1. Zr3Ir2RhAl3 in P31m, neutral Al vacancy, 27-atom cell, from the pure elements: HSE06 hybrid DFT (remark: doubtful: it includes the strain energy of another functional's geometry) defect formation enthalpy ΔHf 2.98 eV
2. (11-20) Ba4PdCuZn2 surface in P-6m2, 8.9 Å thin film: DFT (PBEsol) theoretical band gap 0.00 eV
3. (111) AuCu3-type YbIn3 surface, 13.2 Å thin film: MVS work function Φ 3.87 eV
4. AgCu5Zn4 in P4/mmm, (110) surface, 6.2 Å film: HSE06 hybrid DFT (remark: doubtful: the cells may differ in a second way, such as a distortion that only some of them made, so their differences needn't come from the stated change) work function Φ 4.53 eV
5. NiGa3 in P4_2/mnm: DFT-LDA average DOS within approximately ±0.4 eV of the Fermi level 0.425 states/eV per atom
6. TiRuIrAl in F-43m, (110) surface, 12.8 Å film: DFT-LDA work function Φ 4.80 eV
7. MgFeIr2 in P4/mmm: DFT-LDA average DOS within approximately ±0.4 eV of the Fermi level 0.934 states/eV per atom, maximum site-projected spin moment 1.948 Bohr magnetons
8. NbVO5 in Pmn2_1: SOGGA effective mass of electrons 1.40 m_e